formula	symmetry	system	functional	result
Mo4S2SeTe5	P3m1	P substituting for S (site 2 of 2), 1 in 6	r2SCAN+rVV10	a-axis length 3.429 Å; c lattice constant 26.88 Å; average distance from the impurity site to the 3 nearest atoms 2.433 Å; change in average atomic volume -0.816 %
Ti$_2$InS (titanium indium sulfide)	#166	bromine at the sulfur position (Br$_\text{S}$), 14.3% Br substitution	DFT-r2SCAN	a-axis length 3.432 Å; c lattice constant 21.30 Å; average distance from the impurity site to the 6 nearest atoms 2.551 Å; change in average atomic volume 1.847 %
CBiO3	-	sheet	DFT-r2SCAN	a-axis length 5.046 Å; thickness excluding van der Waals radii 3.096 Å
Ba$_2$AuO$_2$Cl	#166	-	DFT-r2SCAN	a-axis length 4.318 Å; c lattice constant 28.99 Å